Calculated properties

MoCl₅/Si₂Cl₆/H₂ thermal ALD of Mo₃Si (dosed in that order) on Si-terminated Mo₃Si(110), doses: 10 Pa for 2 s then 100 Pa for 10 s then 100 Pa for 10 s, with 5 s purges; a mean-field microkinetic model on rev-vdW-DF2 (worse than guessing on published processes) (remark: this model missed its lab check; some by-products' volatility is assumed; etching; that may be false, as this functional puts deposition too far uphill; the amount may depend on the film's assumed reach); net GPC (Mo, 400 °C) -8.7 atoms/nm²; net GPC (Si, 400 °C) -2.8 atoms/nm²